ZnGa4As4S in R3m, N substitutional on S (N_S), at the allowed chemical potentials that minimize its formation energy | r2SCAN with HSE06 band edges | E_form (E_F at midgap) 0.80 eV
Cd2Sn2SbP3 in C2, Nb substitutional on Sn (Nb_Sn), at the allowed chemical potentials that minimize its formation energy | r2SCAN+rVV10 with HSE06 band edges | E_form (E_F at midgap) 2.20 eV
niobium oxide Nb6O in C2/m, (110) face, outermost layer half a layer of O, subsurface Nb | r²SCAN | work function Φ 3.70 eV
Cu3Au-type MnNi3, Al in dilute solid solution | r²SCAN (remark: it replaces Mn) | E_sol at the solubility limit 0.06 eV | solute-induced volume change -1.2 Å³ per solute atom
bismuth indium telluride BiInTe in Pnma, (001) face, outermost layer Te, subsurface Bi, In and Te | r2SCAN+rVV10 | change in distance of the outermost Te atoms from the slab midplane on relaxation 0.09 Å
α-HgI2 in P42/nmc, (113) surface, ending in I over Hg | r2SCAN+rVV10 | change in distance of the outermost I atoms from the slab midplane on relaxation 0.35 Å
sodium manganese oxide Na14Mn2O9 in P-3, (2-1-11) face, outermost layer Na, subsurface Na and Na3Mn | r2SCAN+U | change in distance of the outermost Na atoms from the slab midplane on relaxation -0.03 Å
Tb3CuSiSe7 in P63, Zr substitutional on Tb (Zr_Tb) | r2SCAN with HSE06 band edges | spectral width of the emission at T = 300 K (h⁺ capture, initial q = 0) 0.27 eV